Computed values

1. Mo_Si substitutional defect at the (114) symmetric [1-10]-tilt grain boundary in C11b MoSi2, one antisite atom per 0.81 nm²: PBEsol (remark: not checked against measurements; the fracture surfaces are metastable) ΔW_sep per antisite atom (Rice-Wang, negative for embrittlement), antisite atom at its as-cleaved position 1.26 eV
2. Al-site Ni at the [1-10] symmetric tilt Σ3 (111) grain boundary in CsCl-type NiAl, one antisite atom per 0.57 nm²: PBEsol (remark: not checked against measurements) Rice-Wang strengthening energy per antisite atom (positive = strengthening, negative = embrittling), antisite atom at its most stable site on either fracture surface -0.15 eV
3. Al substituting for Ni at the NiAl(110)/Si-terminated 3C-SiC(111) coincidence interface, one antisite atom per 1.16 nm², matched at 10:14 surface cells, rotated by 10.9°, SiC strained by 1.4% and -0.6%: PBEsol (remark: the same calculation in r2SCAN missed its lab check; an idealized interface, with no sites tried inside the SiC; a lower, rearranged form isn't counted; a lower, rearranged form on a fracture surface isn't counted) Rice–Wang ΔW_sep per antisite atom, antisite on the NiAl fracture surface (negative = embrittling) -0.52 eV
4. Ni substituting for Si at the metastable form of the coincidence interface of Si-terminated NiSi2(111) with O-terminated α-quartz SiO2(0001), one antisite atom per 0.88 nm², matched at 7:4 surface cells, rotated by 19.1°, SiO2 strained by 2.4% and 2.4%: PBEsol (remark: the same calculation in r2SCAN missed its lab check; an idealized interface, with no sites tried inside the SiO2; the partner has distorted; the clean interface may be only metastable; the fracture surfaces are metastable; the conductor would break within itself first; the bare oxygen-rich face may have a lower form) Rice–Wang ΔW_sep per antisite atom, antisite on the NiSi2 fracture surface (negative = embrittling) -1.25 eV
5. substitutional Co on Si sites at the CoSi(001)/TiN(111) interface (B20 CoSi, Ti-terminated TiN), one antisite atom per 1.15 nm², matched at 6:15 surface cells, rotated by 0°, TiN strained by 1.5% and -2.4%: r2SCAN (remark: this method missed its lab check; an idealized interface, with no sites tried inside the TiN; the host has moments that may be an artifact; the interface was relaxed in a higher electronic state; the conductor would break within itself first) Rice–Wang ΔW_sep per antisite atom, antisite on the TiN fracture surface (negative = embrittling) 2.01 eV, antisite-induced change in the work of separation per area, TiN fracture surface 0.28 J m-2
6. Ti substituting for Si at the metastable form of the coincidence interface of C54 TiSi2(001) with N-terminated wurtzite AlN(000-1), one antisite atom per 0.79 nm², matched at 4:9 surface cells, rotated by 0.1°, AlN strained by 2.5% and 1.9%, with a the shortest axis and c the longest: r2SCAN (remark: this method missed its lab check; an idealized interface, with no sites tried inside the AlN; the clean interface may be only metastable; the fracture surfaces are metastable; the conductor would break within itself first) Rice–Wang ΔW_sep per antisite atom, antisite on the TiSi2 fracture surface (negative = embrittling) 0.46 eV, antisite-induced change in the work of separation per area, TiSi2 fracture surface 0.09 J m-2
7. Si substituting for Ni at the Σ11 (113)[1-10] symmetric tilt grain boundary in fluorite NiSi2, one antisite atom per 0.72 nm²: RPBE (remark: not checked against measurements) Rice-Wang strengthening energy per antisite atom (positive = strengthening, negative = embrittling), antisite atom at its most stable site on either fracture surface -0.93 eV
8. Ru substituting for Al at the Σ3 (112)[1-10] symmetric tilt grain boundary in CsCl-type RuAl, one antisite atom per 0.87 nm²: RPBE (remark: not checked against measurements) Rice-Wang strengthening energy per antisite atom (positive = strengthening, negative = embrittling), antisite atom at its most stable site on either fracture surface 0.63 eV
9. substitutional Si on Mo sites at the MoSi2(110)/TiN(111) interface (tetragonal MoSi2, Ti-terminated TiN), one antisite atom per 0.71 nm², matched at 4:9 surface cells, rotated by 0.1°, TiN strained by 0.9% and 0.6%: PBEsol (remark: the same calculation in r2SCAN missed its lab check; an idealized interface, with no sites tried inside the TiN; the conductor would break within itself first) Rice–Wang ΔW_sep per antisite atom, antisite on the MoSi2 fracture surface (negative = embrittling) -0.55 eV
10. Al-site Cu at the symmetric tilt grain boundary with (112) boundary plane and [1-10] tilt axis in θ-CuAl2, one antisite atom per 0.83 nm²: r2SCAN (remark: not checked against measurements; the fracture surfaces are metastable) Rice-Wang strengthening energy per antisite atom (positive = strengthening, negative = embrittling), antisite atom at its most stable site on either fracture surface -0.13 eV, ΔW_sep/A, antisite atom at its most stable site on either fracture surface -0.03 J m-2, surface segregation energy of an antisite defect in bulk CuAl2, most stable site on either fracture surface, negative if bound -0.87 eV
11. Si substituting for Co at the coincidence interface of Si-terminated CoSi2(111) with N-terminated wurtzite AlN(000-1), one antisite atom per 1.10 nm², matched at 9:13 surface cells, rotated by 13.9°, AlN strained by 0.7% and 0.7%: RPBE (remark: the same calculation in r2SCAN missed its lab check; an idealized interface, with no sites tried inside the AlN; the conductor would break within itself first) Rice–Wang ΔW_sep per antisite atom, antisite on the CoSi2 fracture surface (negative = embrittling) -0.56 eV
12. Si substituting for Co at the coincidence interface of Si-terminated CoSi2(111) with bcc Ta(110), one antisite atom per 1.22 nm², matched at 5:8 surface cells, rotated by 24.7°, Ta strained by 0.5% and -1.5%: RPBE (remark: the same calculation in r2SCAN missed its lab check; an idealized interface, with no sites tried inside the Ta; the conductor would break within itself first) ΔW_sep (Rice–Wang) per antisite atom, antisite left on the Ta fracture surface, <0 embrittling -0.75 eV